According to r2SCAN meta-GGA, Zr2Au2C (R-3m) (on the lattice of Ti2Au2C) has a mean nearest-neighbour (NN) spacing of 2.415 Å and a mean distance d_avg of the 3 nearest atoms from the Zr site of 2.194 Å. At the rev-vdW-DF2 level, Hf3SSe3Te2 (Cm, no. 8) (on the lattice of Pt3SSe3Te2) shows a mean nearest-neighbour (NN) spacing of 2.597 Å and a mean distance d_avg of the 6 nearest atoms from the Hf site of 2.703 Å. According to r²SCAN+D3(BJ), W2NbS3Te3 (Cm, no. 8) (+2.4% biaxial strain in the (100) plane, other dimensions held) has a mean nearest-neighbour (NN) spacing of 2.512 Å, a minimum first-shell coordination distance d_min of S of 2.387 Å and a distance from S to its farthest first-shell neighbor of 2.467 Å. At the DFT (PBEsol) level, MgCdCoAs2O8 (P1) (+1.6% biaxial strain in the (001) plane, other dimensions held) shows a mean nearest-neighbour (NN) spacing of 1.797 Å, a minimum first-shell coordination distance d_min of Mg of 1.980 Å and a distance from Mg to its farthest first-shell neighbor of 2.172 Å. According to r2SCAN meta-GGA, Pb4CdSe3Te2 (Cm, no. 8) (on the lattice of CdHg4Se3Te2) has a mean nearest-neighbour (NN) spacing of 2.737 Å and a mean distance d_avg of the 4 nearest atoms from the Pb site of 2.953 Å. At the r2SCAN meta-GGA level, CrV6Ge (Pm-3, no. 200) (+2.4% uniaxial strain along [001], other dimensions held) shows a mean nearest-neighbour (NN) spacing of 2.381 Å, a minimum first-shell coordination distance d_min of V of 2.273 Å and a distance from V to its farthest first-shell neighbor of 2.932 Å. At the r2SCAN meta-GGA level, MgPbS2 (Pmmn, no. 59) (on the lattice of BaMgS2) shows a mean nearest-neighbour (NN) spacing of 2.618 Å and a mean distance d_avg of the 7 nearest atoms from the Pb site of 3.252 Å. According to HSE06 hybrid DFT, ordered Rb2.5Li0.5Sb0.5As0.5 (R3m, no. 160) (on the lattice of K5LiSbAs) has a mean nearest-neighbour (NN) spacing of 3.128 Å and a mean first-shell distance ⟨R⟩ for the Rb site of 3.796 Å. At the r2SCAN meta-GGA level, ordered Hf2.5Ti0.5Rh4In (P2/m, no. 10) (+2.4% biaxial strain in the (100) plane, other dimensions held) shows a mean nearest-neighbour (NN) spacing of 2.689 Å, a minimum first-shell coordination distance d_min of In of 2.797 Å and a distance from In to its farthest first-shell neighbor of 3.363 Å. At the r2SCAN meta-GGA level, B2 CoSi (+1.6% uniaxial strain along [001], other dimensions held) shows a mean nearest-neighbour (NN) spacing of 2.405 Å, a minimum first-shell coordination distance d_min of Co of 2.405 Å and a distance from Co to its farthest first-shell neighbor of 2.405 Å. At the r2SCAN meta-GGA level, GaBiAg2S4 (I-42m, no. 121) (on the lattice of Ag2InGaS4) shows a mean nearest-neighbour (NN) spacing of 2.365 Å and a mean distance d_avg of the 4 nearest atoms from the Bi site of 2.662 Å. According to DFT (PBEsol), CrPd2Te4 (C2/m, no. 12) (spins up-down-up-down) has a mean nearest-neighbour (NN) spacing of 2.677 Å. At the r²SCAN+D3(BJ) level, PdGeS4 (P2/m, no. 10) (on the lattice of PdGeSe4) shows a mean nearest-neighbour (NN) spacing of 2.427 Å and a mean distance d_avg of the 3 nearest atoms from the S site of 2.443 Å. According to r2SCAN meta-GGA, ZrTaNi2Ge4 (P4mm) (+3.6% shear strain between [001] and [100]) has a mean nearest-neighbour (NN) spacing of 2.511 Å, a minimum first-shell coordination distance d_min of Ge of 2.331 Å and a distance from Ge to its farthest first-shell neighbor of 2.913 Å. At the r2SCAN meta-GGA level, ordered Mg0.2Zn0.8O (Immm, no. 71) (+2% biaxial strain in the (001) plane, other dimensions held) shows a mean nearest-neighbour (NN) spacing of 2.148 Å, a minimum first-shell coordination distance d_min of Zn of 2.152 Å and a distance from Zn to its farthest first-shell neighbor of 2.173 Å. At the HSE06+D3 level, LaFBr2 (R3m, no. 160) (on the lattice of LaFI2) shows a mean nearest-neighbour (NN) spacing of 2.807 Å and a mean distance d_avg of the 6 nearest atoms from the Br site of 3.141 Å. According to r2SCAN meta-GGA, VSrSb2 (R-3m, no. 166) (on the lattice of SrZrSb2) has a mean nearest-neighbour (NN) spacing of 3.010 Å and a mean distance d_avg of the 6 nearest atoms from the V site of 2.870 Å. At the r2SCAN meta-GGA level, Al6Cu3Ru (P3m1, no. 156) (+3.6% shear strain between [1-100] and [0001]) shows a mean nearest-neighbour (NN) spacing of 2.467 Å, a minimum first-shell coordination distance d_min of Ru of 2.424 Å and a distance from Ru to its farthest first-shell neighbor of 2.866 Å. According to r2SCAN meta-GGA, Y6AlN7 (I4/mmm) (on the lattice of Sc6AlN7) has a mean nearest-neighbour (NN) spacing of 2.142 Å and a mean distance d_avg of the 6 nearest atoms from the Y site of 2.245 Å. According to r2SCAN meta-GGA, Ni3Sr4As (Pmm2, no. 25) (on the lattice of Sr4Ni3P) has a mean nearest-neighbour (NN) spacing of 2.672 Å and a mean distance d_avg of the 2 nearest atoms from the As site of 2.326 Å. According to r2SCAN meta-GGA, Pb3NiSr (I4mm, no. 107) (on the lattice of SrNiGe3) has a mean nearest-neighbour (NN) spacing of 2.479 Å and a mean first-shell distance ⟨R⟩ for the Pb site of 2.336 Å. At the HSE06 hybrid DFT level, Zn7S5SeTe (R3m, no. 160) (+1.5% uniaxial strain along [0001], other dimensions held) shows a mean nearest-neighbour (NN) spacing of 2.394 Å, a minimum first-shell coordination distance d_min of S of 2.353 Å and a distance from S to its farthest first-shell neighbor of 2.397 Å. According to DFT (PBEsol), MnFe2Pt2Ni5 (P4mm) (-3.6% uniaxial strain along [001], other dimensions held) has a mean nearest-neighbour (NN) spacing of 2.458 Å, a minimum first-shell coordination distance d_min of Fe of 2.415 Å and a distance from Fe to its farthest first-shell neighbor of 2.616 Å. At the HSE06 hybrid DFT level, RbCdInI4Br2 (C2) (+1.5% biaxial strain in the (001) plane, other dimensions held) shows a mean nearest-neighbour (NN) spacing of 2.917 Å, a minimum first-shell coordination distance d_min of I of 2.921 Å and a distance from I to its farthest first-shell neighbor of 3.029 Å.